At the r²SCAN level, NiRh2Pd2 [Cm, monoclinic] shows an average DOS within approximately ±0.4 eV of the Fermi level of 1.159 states/eV per atom, a spin polarization near the Fermi level of -27.77 %, a highest spin moment of any atom of 1.141 μ_B and an alloy formation enthalpy from the I4/m parent compounds Rh4Ni and Pd4Ni of 50.01 meV per atom.
According to SOGGA, Ga4Pt5Ba2 [Fmmm, orthorhombic] has an average DOS within approximately ±0.4 eV of the Fermi level of 0.395 states/eV per atom.
At the HSE12 level, neutral Al on the Y site in AlY3O6 [R-3, rhombohedral] (40-site supercell) shows a computed widest gap in the density of states around EF of 6.313 eV and a computed HOMO-LUMO gap of 6.313 eV.
At the mBEEF level, Hg2Al10NbTaTi2 [Pmm2, orthorhombic] (dopants on mutually distant sites) shows an average DOS within approximately ±0.4 eV of the Fermi level of 0.488 states/eV per atom.
According to vdW-DF-cx, the (0001) surface plane of RhBa3C3N3 [P6_3/m, hexagonal] (slab thickness = 5.7 Å) has an E_vac − E_VBM of 1.29 eV.
At the r2SCAN+SOC level, AgIr3Sc4 [R-3m, rhombohedral] shows a computed band gap of 0.00 eV.
At the GAM level, a Zr-for-In substitution in AlInZnTe4 [I-4, tetragonal] (1 in every 5 substituted) (remark: doubtful: it includes the strain energy of another functional's geometry) shows an energy of substitution of 0.80 eV.
At the MVS level, the (001) surface of Ta4SiSe8 [F-43m] (10.3 Å film) shows an E_vac − E_VBM of 4.61 eV.
At the HSE level, the (11-20) surface plane of Hf4C2AsTe [P-6m2, hexagonal] (slab thickness = 5.1 Å) (remark: doubtful: it includes the strain energy of another functional's geometry) shows a γ_surf of 2.04 J/m².
According to r²SCAN, CoMgO3 [R-3, rhombohedral] has a mean atomic volume of 9.3 Å³/atom.
According to r2SCAN+rVV10, the (0 1 0) surface plane of BiWSc2O8 [Cmmm, orthorhombic] (slab thickness = 3.4 Å) has an average DOS within approximately ±0.2 eV of the Fermi level of 0.079 states/eV per atom.
At the r²SCAN level, La2Zr2BiSb [Fmm2] shows a mean atomic volume of 28.9 Å³/atom.
According to HSE, the (0 1 0) surface plane of Sc5YS6 [C2/m, monoclinic] (slab thickness = 5.5 Å) has an electron work function of 2.75 eV.
According to HISS+SOC, the (001) surface of CdHfF6 [Fm-3m] (8.4 Å film) has a computed band gap of 8.62 eV.
At the r2SCAN+rVV10 level, SrGeOSe2 [P212121] shows a mean atomic volume of 24.1 Å³/atom.
At the HSE03 level, the (1 1 0) surface plane of Ca4O3F2 [C2/m, monoclinic] (slab thickness = 12.6 Å) shows a computed Eg^dir of 3.187 eV.
At the LDA level, a neutral Sr self-interstitial in IrRuSrO6 [P312, trigonal] (27-site supercell) (remark: doubtful: the moment doesn't fit the electron count, so bands are partly filled on this k-mesh) shows a total magnetic moment per cell of 4.742 μ_B and a highest spin moment of any atom of 0.946 μ_B.
At the r²SCAN level, an As-for-Se substitution (site 2 of 4) in Hg3Cd5S4Se4 [R3m, rhombohedral] (1 in every 12 substituted) shows a unit-cell parameter a of 4.248 Å, a length of lattice vector c of 83.73 Å, an average of the 4 shortest interatomic distances from the doping site of 2.562 Å and an atomic volume change ΔΩ/Ω0 of -0.233 %.
According to r²SCAN, a neutral Hf vacancy defect in HfY2O5 [C2/c, monoclinic] (32-site supercell) (remark: doubtful: the cell, or its vacuum, may be too small for this result) has a total magnetic moment per cell of 2 μ_B and a highest spin moment of any atom of 0.702 μ_B.
According to r2SCAN+rVV10, a vanadium-for-Mo substitution in PdMoTa2 [P4/mmm, tetragonal] (1 in every 8 substituted) (remark: doubtful: it includes the strain energy of another functional's geometry) has an energy of substitution of 0.28 eV.
At the r²SCAN level, the (11-20) surface plane of ZrSc2O [P6_3/mmc, hexagonal] (slab thickness = 7.9 Å) shows an electron work function of 3.22 eV.
According to GGA-PBEsol, a neutral Sn vacancy defect (site 1 of 2) in Sn2Hg2RbCs3 [Pm, monoclinic] (32-site supercell) has an average outward displacement of the defect's nearest neighbors of -0.387 Å and a maximum displacement of a host atom from its unrelaxed position of 0.408 Å.
According to HSE12s, Pd4Au3Sn [I4/mmm] has a computed band gap of 0.00 eV.
According to HSE, the (1 1 0) surface plane of Ga4AgCa [C2/m, monoclinic] (slab thickness = 5.1 Å) (remark: doubtful) has an average DOS within approximately ±0.2 eV of the Fermi level of 0.317 states/eV per atom.
At the GGA-PBEsol level, TlHgRbCl6 [P312, trigonal] (remark: without LO-TO splitting) shows a highest-frequency Γ mode without LO–TO splitting of 241 cm-1.
At the GGA-PBEsol level, the (1 1 0) surface plane of GaCuY2 [Fm-3m, cubic] (slab thickness = 7.4 Å) shows a γ_surf of 1.17 J/m².
According to LDA, the (0 1 0) surface plane of AlIn4N5 [Cm, monoclinic] (slab thickness = 6.9 Å) (remark: doubtful: it includes the strain energy of another functional's geometry) has a γ_surf of 1.68 J/m².
At the rev-vdW-DF2 level, the (10-10) surface plane of Al4CuNi [P-3m1, trigonal] (slab thickness = 9.8 Å) shows an average DOS within approximately ±0.2 eV of the Fermi level of 0.412 states/eV per atom.
At the WC level, Sn substituting for Al in AlB2 [P6/mmm] (1 in 8) shows an average DOS within approximately ±0.4 eV of the Fermi level of 0.147 states/eV per atom.
At the HSE level, a S-for-Br substitution (next to 1 Ca and 2 Pb) in a sheet of PbCa2Br6 (1 in every 18 substituted) shows a unit-cell parameter a of 4.313 Å, a lattice parameter b of 22.55 Å, a separation of the outermost nuclei along the surface normal of 3.275 Å, an average of the 3 shortest interatomic distances from the doping site of 2.766 Å and a relative variation of the area per atom of -1.168 %.
At the PBEsol+DMFT level, TiP4 [C2/c, monoclinic] shows a computed band gap of 0.00 eV.
According to GGA-PBEsol, IrCoF6 [R-3, rhombohedral] has an average DOS within approximately ±0.4 eV of the Fermi level of 0.776 states/eV per atom, a spin polarization near the Fermi level of -55.88 % and a highest spin moment of any atom of 2.743 μ_B.